DFT results

LiSr2AgO4 (P4/mmm), -1.5% uniaxial strain along [001]
functional: AM05
strain-induced change in total energy: 1.595 meV/atom
σ (uniaxial, tension positive): -2.479 GPa

Hg4ZnS4Te (No. 44)
functional: GAM
ΔE_f: -0.08 eV atom⁻¹

ordered Sr0.25Ca0.75Sb2 (No. 8)
functional: PET-OMat-S (machine-learned potential)
incompressibility: 31 GPa

BaSnO2 (Pmmn)
functional: WC
direction-averaged hole mass m_h (harmonic mean): 1.689 m_e